Simulation summary

Formula; Space group; Theory; Remark; Mixing enthalpy with respect to P4/mmm ZrPdIn2 and P4/mmm ZrPtIn2 [meV per atom]
In8PtPd3Zr4; I4/mmm, tetragonal; HSE06; doubtful: it includes the strain energy of another functional's geometry; -3.028